Computed values

mBJ predicts that Ag3AsS3 (silver orthothioarsenite) [C2/c] (-1% uniaxial strain along [001]) has a m_e* of 1.27 m_0. PBEsol gives delta-tantalum(III) nitride a total density of states (TDOS) at E_F of 0.409 states/eV per atom and a mean magnitude of the group velocity on the Fermi surface of 9.602 10⁵ m/s. MACE-MPA-0 (machine-learned potential) gives Zn4Nb3Ta3 [Amm2] (remark: without LO-TO splitting) a highest phonon wavenumber at q = 0 (without LO–TO splitting) of 271 cm⁻¹. GFN1-xTB (tight binding) predicts that anatase titanium(IV) oxide (remark: doubtful) has a m_e* of 1.04 m_0. When it is measured, the electron mass is 1 m_e (anatase, smallest effective mass, slightly oxygen-deficient).